Simulation summary

G0W0@ωB97X-D3(BJ)//ωB97X-D3(BJ) predicts that gaseous InMe2(NMe2) (name: (dimethylamido)dimethylindium) (remark: not checked against measurements) has a binding energy of occupied level 2 (counted from the highest, with levels of like energy grouped) of 9.6 eV, a binding energy of occupied level 3 (counted from the highest, with levels of like energy grouped) of 10.0 eV, a binding energy of occupied level 4 (counted from the highest, with levels of like energy grouped) of 12.6 eV, a binding energy of occupied level 5 (counted from the highest, with levels of like energy grouped) of 12.7 eV, a binding energy of occupied level 6 (counted from the highest, with levels of like energy grouped) of 13.4 eV and a binding energy of occupied level 7 (counted from the highest, with levels of like energy grouped) of 13.8 eV.
G0W0@ωB97X-D3(BJ)//ωB97X-D3(BJ) gives gaseous ZnMe(OCH2CF3) (name: methyl(2,2,2-trifluoroethoxo)zinc) (remark: not checked against measurements) a binding energy of occupied level 2 (counted from the highest, with levels of like energy grouped) of 10.7 eV, a binding energy of occupied level 3 (counted from the highest, with levels of like energy grouped) of 11.4 eV, a binding energy of occupied level 4 (counted from the highest, with levels of like energy grouped) of 14.0 eV, a binding energy of occupied level 5 (counted from the highest, with levels of like energy grouped) of 14.0 eV, a binding energy of occupied level 6 (counted from the highest, with levels of like energy grouped) of 14.5 eV and a binding energy of occupied level 7 (counted from the highest, with levels of like energy grouped) of 15.1 eV.
G0W0@ωB97X-D3(BJ)//ωB97X-D3(BJ) gives gaseous SnF2Br2 (name: dibromodifluorotin) (remark: not checked against measurements) a binding energy of occupied level 2 (counted from the highest, with levels of like energy grouped) of 12.2 eV, a binding energy of occupied level 3 (counted from the highest, with levels of like energy grouped) of 13.3 eV, a binding energy of occupied level 4 (counted from the highest, with levels of like energy grouped) of 14.4 eV, a binding energy of occupied level 5 (counted from the highest, with levels of like energy grouped) of 14.9 eV, a binding energy of occupied level 6 (counted from the highest, with levels of like energy grouped) of 15.6 eV and a binding energy of occupied level 7 (counted from the highest, with levels of like energy grouped) of 16.0 eV.
G0W0@ωB97X-D3(BJ)//ωB97X-D3(BJ) predicts that gaseous Al(NEt2) (name: (diethylamido)aluminium) (remark: not checked against measurements) has a binding energy of occupied level 2 (counted from the highest, with levels of like energy grouped) of 8.4 eV, a binding energy of occupied level 3 (counted from the highest, with levels of like energy grouped) of 12.2 eV, a binding energy of occupied level 4 (counted from the highest, with levels of like energy grouped) of 12.4 eV, a binding energy of occupied level 5 (counted from the highest, with levels of like energy grouped) of 13.3 eV, a binding energy of occupied level 6 (counted from the highest, with levels of like energy grouped) of 14.2 eV and a binding energy of occupied level 7 (counted from the highest, with levels of like energy grouped) of 14.8 eV.
G0W0@ωB97X-D3(BJ)//ωB97X-D3(BJ) gives gaseous Ga(CH2tBu)Cl2 (name: dichloro(neopentyl)gallium) (remark: not checked against measurements) a binding energy of occupied level 2 (counted from the highest, with levels of like energy grouped) of 11.4 eV, a binding energy of occupied level 3 (counted from the highest, with levels of like energy grouped) of 11.6 eV, a binding energy of occupied level 4 (counted from the highest, with levels of like energy grouped) of 12.0 eV, a binding energy of occupied level 5 (counted from the highest, with levels of like energy grouped) of 12.0 eV, a binding energy of occupied level 6 (counted from the highest, with levels of like energy grouped) of 12.2 eV and a binding energy of occupied level 7 (counted from the highest, with levels of like energy grouped) of 12.5 eV.
G0W0@ωB97X-D3(BJ)//ωB97X-D3(BJ) predicts that gaseous GaCl3(C2H4) (name: trichloro(ethylene)gallium) (remark: not checked against measurements) has a binding energy of occupied level 2 (counted from the highest, with levels of like energy grouped) of 11.5 eV, a binding energy of occupied level 3 (counted from the highest, with levels of like energy grouped) of 11.8 eV, a binding energy of occupied level 4 (counted from the highest, with levels of like energy grouped) of 13.2 eV, a binding energy of occupied level 5 (counted from the highest, with levels of like energy grouped) of 14.6 eV, a binding energy of occupied level 6 (counted from the highest, with levels of like energy grouped) of 16.1 eV and a binding energy of occupied level 7 (counted from the highest, with levels of like energy grouped) of 16.2 eV.
G0W0@ωB97X-D3(BJ)//ωB97X-D3(BJ) gives gaseous InH3(PMe3) (name: trihydrido(trimethylphosphine)indium) (remark: not checked against measurements) a binding energy of occupied level 2 (counted from the highest, with levels of like energy grouped) of 9.6 eV, a binding energy of occupied level 3 (counted from the highest, with levels of like energy grouped) of 12.8 eV, a binding energy of occupied level 4 (counted from the highest, with levels of like energy grouped) of 13.6 eV, a binding energy of occupied level 5 (counted from the highest, with levels of like energy grouped) of 14.5 eV, a binding energy of occupied level 6 (counted from the highest, with levels of like energy grouped) of 15.0 eV and a binding energy of occupied level 7 (counted from the highest, with levels of like energy grouped) of 15.7 eV.
G0W0@ωB97X-D3(BJ)//ωB97X-D3(BJ) gives gaseous AlCl(PH3) (name: chloro(phosphine)aluminium) (remark: not checked against measurements) a binding energy of occupied level 2 (counted from the highest, with levels of like energy grouped) of 10.8 eV, a binding energy of occupied level 3 (counted from the highest, with levels of like energy grouped) of 11.5 eV, a binding energy of occupied level 4 (counted from the highest, with levels of like energy grouped) of 11.8 eV, a binding energy of occupied level 5 (counted from the highest, with levels of like energy grouped) of 13.7 eV, a binding energy of occupied level 6 (counted from the highest, with levels of like energy grouped) of 14.3 eV and a binding energy of occupied level 7 (counted from the highest, with levels of like energy grouped) of 14.3 eV.
G0W0@ωB97X-D3(BJ)//ωB97X-D3(BJ) gives gaseous SnH3Cl (name: chlorotrihydridotin) (remark: not checked against measurements) a binding energy of occupied level 2 (counted from the highest, with levels of like energy grouped) of 12.8 eV, a binding energy of occupied level 3 (counted from the highest, with levels of like energy grouped) of 12.9 eV, a binding energy of occupied level 4 (counted from the highest, with levels of like energy grouped) of 17.7 eV and a binding energy of occupied level 5 (counted from the highest, with levels of like energy grouped) of 24.6 eV.
G0W0@ωB97X-D3(BJ)//ωB97X-D3(BJ) gives gaseous InMe2(NEt2) (name: (diethylamido)dimethylindium) (remark: not checked against measurements) a binding energy of occupied level 2 (counted from the highest, with levels of like energy grouped) of 9.5 eV, a binding energy of occupied level 3 (counted from the highest, with levels of like energy grouped) of 9.8 eV, a binding energy of occupied level 4 (counted from the highest, with levels of like energy grouped) of 12.0 eV, a binding energy of occupied level 5 (counted from the highest, with levels of like energy grouped) of 12.7 eV, a binding energy of occupied level 6 (counted from the highest, with levels of like energy grouped) of 13.2 eV and a binding energy of occupied level 7 (counted from the highest, with levels of like energy grouped) of 13.7 eV.
G0W0@ωB97X-D3(BJ)//ωB97X-D3(BJ) predicts that gaseous AlMe3(NHMe2) (name: (dimethylamine)trimethylaluminium) (remark: not checked against measurements) has a binding energy of occupied level 2 (counted from the highest, with levels of like energy grouped) of 10.8 eV, a binding energy of occupied level 3 (counted from the highest, with levels of like energy grouped) of 12.8 eV, a binding energy of occupied level 4 (counted from the highest, with levels of like energy grouped) of 13.1 eV, a binding energy of occupied level 5 (counted from the highest, with levels of like energy grouped) of 14.3 eV, a binding energy of occupied level 6 (counted from the highest, with levels of like energy grouped) of 15.0 eV and a binding energy of occupied level 7 (counted from the highest, with levels of like energy grouped) of 16.3 eV.
G0W0@ωB97X-D3(BJ)//ωB97X-D3(BJ) predicts that gaseous CaCl2 (name: calcium dichloride) (remark: not checked against measurements) has a binding energy of occupied level 2 (counted from the highest, with levels of like energy grouped) of 11.4 eV, a binding energy of occupied level 3 (counted from the highest, with levels of like energy grouped) of 12.3 eV and a binding energy of occupied level 4 (counted from the highest, with levels of like energy grouped) of 23.4 eV.
G0W0@ωB97X-D3(BJ)//ωB97X-D3(BJ) predicts that gaseous InMe(NMe2)2 (name: bis(dimethylamido)(methyl)indium) (remark: not checked against measurements) has a binding energy of occupied level 2 (counted from the highest, with levels of like energy grouped) of 8.2 eV, a binding energy of occupied level 3 (counted from the highest, with levels of like energy grouped) of 10.0 eV, a binding energy of occupied level 4 (counted from the highest, with levels of like energy grouped) of 10.5 eV, a binding energy of occupied level 5 (counted from the highest, with levels of like energy grouped) of 12.7 eV, a binding energy of occupied level 6 (counted from the highest, with levels of like energy grouped) of 12.9 eV and a binding energy of occupied level 7 (counted from the highest, with levels of like energy grouped) of 13.5 eV.
G0W0@ωB97X-D3(BJ)//ωB97X-D3(BJ) predicts that gaseous AlCl2(hmds) (name: (bis(trimethylsilyl)amido)dichloroaluminium) (remark: not checked against measurements) has a binding energy of occupied level 2 (counted from the highest, with levels of like energy grouped) of 10.7 eV, a binding energy of occupied level 3 (counted from the highest, with levels of like energy grouped) of 11.1 eV, a binding energy of occupied level 4 (counted from the highest, with levels of like energy grouped) of 11.6 eV, a binding energy of occupied level 5 (counted from the highest, with levels of like energy grouped) of 11.8 eV, a binding energy of occupied level 6 (counted from the highest, with levels of like energy grouped) of 11.9 eV and a binding energy of occupied level 7 (counted from the highest, with levels of like energy grouped) of 12.1 eV.
G0W0@ωB97X-D3(BJ)//ωB97X-D3(BJ) gives gaseous Sn(O)Me2 (name: dimethyloxotin) (remark: not checked against measurements) a binding energy of occupied level 2 (counted from the highest, with levels of like energy grouped) of 9.3 eV, a binding energy of occupied level 3 (counted from the highest, with levels of like energy grouped) of 10.4 eV, a binding energy of occupied level 4 (counted from the highest, with levels of like energy grouped) of 11.4 eV, a binding energy of occupied level 5 (counted from the highest, with levels of like energy grouped) of 15.0 eV, a binding energy of occupied level 6 (counted from the highest, with levels of like energy grouped) of 15.1 eV and a binding energy of occupied level 7 (counted from the highest, with levels of like energy grouped) of 23.0 eV.
G0W0@ωB97X-D3(BJ)//ωB97X-D3(BJ) gives gaseous InMe2I (name: iododimethylindium) (remark: not checked against measurements) a binding energy of occupied level 2 (counted from the highest, with levels of like energy grouped) of 9.4 eV, a binding energy of occupied level 3 (counted from the highest, with levels of like energy grouped) of 9.9 eV, a binding energy of occupied level 4 (counted from the highest, with levels of like energy grouped) of 10.3 eV, a binding energy of occupied level 5 (counted from the highest, with levels of like energy grouped) of 13.4 eV, a binding energy of occupied level 6 (counted from the highest, with levels of like energy grouped) of 14.3 eV and a binding energy of occupied level 7 (counted from the highest, with levels of like energy grouped) of 20.2 eV.
G0W0@ωB97X-D3(BJ)//ωB97X-D3(BJ) gives gaseous TeCl(SH) (name: chloro(sulfanyl)tellurium) (remark: not checked against measurements) a binding energy of occupied level 2 (counted from the highest, with levels of like energy grouped) of 10.4 eV, a binding energy of occupied level 3 (counted from the highest, with levels of like energy grouped) of 11.2 eV, a binding energy of occupied level 4 (counted from the highest, with levels of like energy grouped) of 12.2 eV, a binding energy of occupied level 5 (counted from the highest, with levels of like energy grouped) of 12.6 eV, a binding energy of occupied level 6 (counted from the highest, with levels of like energy grouped) of 13.3 eV and a binding energy of occupied level 7 (counted from the highest, with levels of like energy grouped) of 14.8 eV.